Calculated properties

At the SevenNet-l3i5 (machine-learned potential) level, Mo3Ni2 (C2/m) shows a minimum optical phonon frequency ω$_{min}$ at the Γ point (imaginary modes negative) of 85.70 cm-1.

At the DFT-PBEsol level, sodium iron oxide (NaFeO$_{3}$) (R$\bar{3}$c, rhombohedral) (using the NaRuO$_{3}$ cell parameters) shows a minimum optical phonon frequency ω$_{min}$ at the Γ point (imaginary modes negative) of -377.9 cm-1.

At the DFT (r2SCAN) level, the Mn-Nb-Pt compound MnNbPt$_{2}$ (P4/mmm, tetragonal) shows a minimum optical phonon frequency ω$_{min}$ at the Γ point (imaginary modes negative) of 89.39 cm-1.

At the AM05 level, the Cu-Al compound CuAl (P4/mmm, tetragonal) shows a minimum optical phonon frequency ω$_{min}$ at the Γ point (imaginary modes negative) of 241.8 cm-1.

At the GFN1-xTB (tight binding) level, InGa$_{5}$P$_{5}$Sb (P3m1, trigonal) ((0001) biaxial strain, ε = -1.2%) shows a minimum optical phonon frequency ω$_{min}$ at the Γ point (imaginary modes negative) of 25.81 cm-1.

At the DFT (r2SCAN) level, Sr$_{4}$Se$_{2}$BrCl$_{3}$ (Cm, monoclinic) shows a minimum optical phonon frequency ω$_{min}$ at the Γ point (imaginary modes negative) of 60.94 cm-1, a mean electronic dielectric constant ε$_{∞}$ of 3.382 and a mean long-wavelength refractive index of 1.839.

According to hybrid DFT (HSE06), the Ag-Au compound Ag$_{2}$Au (I4/mmm, tetragonal) ((001) biaxial strain, ε = +3%) has a minimum optical phonon frequency ω$_{min}$ at the Γ point (imaginary modes negative) of 82.84 cm-1.

At the SevenNet-l3i5+D3(BJ) (machine-learned potential) level, lithium silver titanium selenide (LiAg$_{3}$TiSe$_{4}$) (P$\bar{4}$3m, cubic) shows a minimum optical phonon frequency ω$_{min}$ at the Γ point (imaginary modes negative) of -28.97 cm-1.

At the DFT-PBEsol level, MgPd2Zn (P4/mmm) shows a minimum optical phonon frequency ω$_{min}$ at the Γ point (imaginary modes negative) of 108.2 cm-1, a basal-plane resistivity due to electron-phonon scattering at room temperature of 4.703 micro-ohm cm, an e-ph resistivity at room temperature (I ∥ c) of 2.899 micro-ohm cm, an electron-phonon coupling constant λ of 0.151 and an electron mean free path at room temperature of 33.23 nm.

At the DFT (LDA) level, SnSiO$_{3}$ (R$\bar{3}$, rhombohedral) (remark: doubtful: it relaxed to a cell whose proportions differ from the given one's by over 8%) shows a minimum optical phonon frequency ω$_{min}$ at the Γ point (imaginary modes negative) of 121.7 cm-1.

At the PET-OMAD-S (machine-learned potential) level, barium magnesium sulfide (Ba$_{2}$MgS$_{3}$) (Immm, orthorhombic) shows a minimum optical phonon frequency ω$_{min}$ at the Γ point (imaginary modes negative) of -149.7 cm-1.

According to SevenNet-l3i5 (machine-learned potential), the Sc-Co-In compound ScCo$_{2}$In (Fm$\bar{3}$m, cubic) has a minimum optical phonon frequency ω$_{min}$ at the Γ point (imaginary modes negative) of 105.4 cm-1.